Crystal; System; Method; Remark; Energy gain on capture of a free N atom (positive if bound) without change of the charge state +2 [eV]; Binding energy of N relative to a free N atom (positive if bound), Fermi level at the VBM of amorphous InGaZnO4 [eV]; Eb(N) at EF = midgap of a-InGaZnO4 (vs. free N atom, Eb > 0 means bound) [eV]
oxygen-vacancy–nitrogen complex near the amorphous SiO2/amorphous InGaZnO4 interface (model no. 2); d_int = 0.5 Å (in a-InGaZnO4, from interface #2); HISS; "one site in one model; the defect moves or rebonds away from this site; a lower structure may be missing; includes a wider rearrangement of the stack; not checked against measurements"; 1.61; 2.36; 1.61